{"compound": "C36H24Cl4N2O8", "space_group": "P-1, no. 2", "method": "r²SCAN+rVV10", "volume [Å³/atom]": 10.4}
{"compound": "InVSbO6", "space_group": "C2/c", "method": "r²SCAN+U", "volume [Å³/atom]": 11.5}
{"compound": "Rb4GeSe4", "space_group": "P42/nmc", "method": "r²SCAN+rVV10", "electron mass (in the ab plane) [m_e]": 0.42, "electron mass (along c) [m_e]": 0.59}
{"compound": "BaCaPt2As2", "space_group": "P-3m1, no. 164", "method": "r²SCAN", "plasma frequency [eV]": 4.79, "rms Fermi velocity [×10⁵ m/s]": 5.74, "resistivity times mean free path [×10⁻¹⁶ Ω m²]": 14.9, "lowest plasma frequency [eV]": 1.81, "highest plasma frequency [eV]": 5.72, "resistivity times mean free path along best axis [×10⁻¹⁶ Ω m²]": 11.2}